DFT results

formula	space group	case	theory	remark	result
gas-phase dissociative ionization e⁻ + Rh(thd)(CO) → Rh(thd)⁺ + CO + 2 e⁻	-	thd: 2,2,6,6-tetramethyl-3,5-heptanedionato	B2GP-PLYP-D3(BJ)//ωB97X-D3(BJ)	not checked against measurements	thermochemical reaction threshold ΔE(0 K) 9.22 eV
gas-phase ion-pair formation e⁻ + TiCl4(SMe2) → TiCl4⁻ + Me2S⁺ + e⁻	-	-	r2SCAN-D4//ωB97X-D3(BJ)	not checked against measurements	thermochemical reaction threshold ΔE(0 K) 6.45 eV
bare Rh(111)	-	Br atom (bonded to 3 Rh of the surface) of reacted HBr (split into Br (on Rh) and H (on Rh)), coverage 1.01 per nm²	PBEsol ΔSCF on r2SCAN+rVV10 geometries	not checked against measurements; other products may be lower	ΔBE(Br 3d5/2) vs. Br bonded to H in HBr(g) (adsorbate-free surface work function Φ added) -2.88 eV
α-cristobalite SiO₂ (101) with silanol number αOH = 4.9 nm⁻² (single silanols)	-	O atom (in C6H20Hf2N3O3; bonded to H and Hf; accepting an H bond from O) of the adsorbed product of the step Hf-O-H* + Hf(NMe2)4 → Hf-O-Hf(NMe2)3* + HNMe2 (earlier: HfCl4 binds at O-H and loses Cl as HCl, then H2O replaces the grafted group's Cl with OH, releasing HCl (three times)), coverage 0.61 per nm²	HSE06 ΔSCF on r2SCAN+rVV10 geometries	its lab check passed, but had no case like this; the product may have lower forms	O 1s XPS binding energy referred to the vacuum level of the surface before adsorption and calibrated to a single measured peak 537.92 eV; ΔBE(O 1s) vs. the substrate peak -0.04 eV
a-InGaZnO₄	-	O atom (neighbours Ga at 2.00 Å (which has 4 O), Zn at 2.08 Å (4 O), In at 2.09 Å (4 O), Zn at 2.14 Å (4 O); 3.72 Å from the defect) at interstitial H (charge -1; as H on metal; nearest metals Zn at 1.6 Å, Ga at 1.9 Å, Zn at 2.7 Å, Zn at 3.0 Å and Zn at 3.6 Å)	HSE06 on r2SCAN geometries	such values missed their lab check; a learned potential made the glass; usually not the lowest form at this charge	¹⁷O quadrupolar coupling constant C_Q -3.04 MHz; ηQ 0.67
amorphous In2O3	-	In atom (bonded to 5 O and 1 H; to 6 O without the defect; 1.97 Å from the defect) at an O vacancy holding two H (charge 0; as two H on metals; the missing O was bonded to 4 In; nearest metals In at 2.0 Å, In at 2.2 Å, In at 2.3 Å, In at 2.6 Å and In at 3.7 Å)	DFT (r2SCAN)	not checked against measurements; a learned potential made the glass; with the core hole its sign may differ	initial-state In 1s core-level binding energy shift relative to the In average in the defect-free film 0.48 eV; initial-state ΔBE(In 1s) vs. the same atom without the defect 0.21 eV
gas-phase reaction GeMe3(O2CH) → GeMe3 + O2CH	-	-	a collision-limit estimate on ωB97M-V//PBE0-D3(BJ)	not checked against measurements	upper-limit estimate of log10(k∞ / s⁻¹) at T = 200 °C -30.1; upper-limit estimate of log10(k∞ / s⁻¹) at T = 300 °C -21.6; upper-limit estimate of log10(k∞ / s⁻¹) at T = 400 °C -15.5
solid YF₃	Pnma	etch reaction YF3(s) + CH3OH(g) → YF2(OCH3)(g) + HF(g)	r2SCAN+rVV10	-	ΔE_overall per atom removed 5.38 eV
Re/1H-TaS₂ free-standing monolayer with one S2 double vacancy, both S atoms of a column removed (one Re atom)	-	-	r2SCAN+rVV10 on rev-vdW-DF2 geometries	this method missed its lab check; noisy, as this method makes the sheet falsely magnetic	ΔE_min (ref. adatom on pristine sheet) -1.21 eV; saddle-point energy for permeation through the sheet, relative to an adatom on the pristine sheet 1.25 eV
gaseous CrO2(OH)⁻	-	triplet, anion of: hydroxodioxochromium	B2GP-PLYP-D3(BJ)//ωB97X-D3(BJ)	the singlet is spin-contaminated, so the true gap may differ much	ΔE_elec(singlet − triplet) 0.26 eV
substitutional Cl on the Si site at the Σ3 (112)[11̄0] symmetric tilt grain boundary in CoSi₂ (fluorite structure)	-	most stable site, one solute atom per 1.04 nm²	DFT (r2SCAN)	-	solute-to-nearest-Co distance for the Cl solute 2.23 Å; solute-to-nearest-Si distance for the Cl solute 2.63 Å; QTAIM charge of the Cl solute -0.58 e; Voronoi volume of the Cl solute 17.3 Å^3
WH₆ → WH₅ + H (gas phase)	-	-	ωB97M-V//ωB97X-D3(BJ)	not checked against measurements	bond strength (BDE, 0 K) 2.69 eV
interstitial metal atom, Ru, in organosilicate low-k dielectric (SiCOH) with [CH3]/[Si] = 2/3	-	charge 0, mean over cells' lowest sites	DD-PBE0 on r2SCAN geometries	not checked against measurements; the glass is a bond-switching model	solution energy relative to an isolated Ru atom -0.45 eV
the reaction Al(N(CH3)2)F2* → Al(N(CH3)2)F* + F* on Al/Rh-terminated RhAl(110)	-	-	harmonic transition-state theory on rev-vdW-DF2	this method missed its lab check on barriers	log10 kf(200 °C) in s⁻¹ 5.1; log10 kf(300 °C) in s⁻¹ 6.5; log10 kf(400 °C) in s⁻¹ 7.6; log10 kb (s⁻¹ per site, unit coverages) at 300 °C 10.9; log10 of the fraction of gas-phase collisions with the surface that lead to reaction at 300 °C 0.0
an extra Ge atom in fluorosilicate glass (SiOF) with 7% F	-	charge +2, Fermi level at mid-gap, mean over cells' lowest sites	HSE06 on r2SCAN geometries	not checked against measurements; the glass is a bond-switching model	solution energy relative to an isolated Ge atom -0.04 eV
gaseous [(ZnF2)2]⁺	-	doublet, rearranged, cation of: zinc difluoride dimer	ωB97X-D3(BJ)	-	minimum F atomic spin population (Hirshfeld) 0.00; highest Hirshfeld atomic spin density on any F atom 0.51